Computed values

Compound & Symmetry & Case & Theory & Remark & Surface energy σ [J/m^2] \\
\hline
rocksalt tin monotelluride & Fm-3m & (001)-oriented surface, 15.7 Å thick layer & PBEsol & - & 0.26 \\
monoclinic RbBSe$_{3}$ & P2$_{1}$/c & (010)-oriented surface, 6.1 Å thick layer & revPBE+D3(BJ) & doubtful: it includes the strain energy of another functional's geometry & 0.31 \\
hexagonal iron palladium & P6$_{3}$/mmc & (10-10)-oriented surface, 4.6 Å thick layer & PBEsol & - & 1.75 \\
monoclinic Ga$_{2}$AlP$_{2}$As & Cm & (010)-oriented surface, 7.8 Å thick layer & PBEsol & - & 0.84 \\